DFT results

According to HSE06 on r2SCAN geometries, an O atom (neighbours Zn at 2.04 Å (which has 4 O), In at 2.08 Å (4 O), In at 2.29 Å (6 O), In at 2.45 Å (5 O); 2.83 Å from the defect) at an O vacancy holding one H (charge +1; as H on metal; the missing O was bonded to 1 In and 2 Zn; nearest metals Zn at 2.0 Å, In at 2.1 Å, Zn at 2.3 Å, Ga at 2.8 Å and Ga at 3.0 Å) in a-InGaZnO4 (remark: such values missed their lab check; a learned potential made the glass) has a C_Q (e²qQ/h) of ¹⁷O of 3.41 MHz and an asymmetry parameter η of the electric field gradient tensor of 0.65.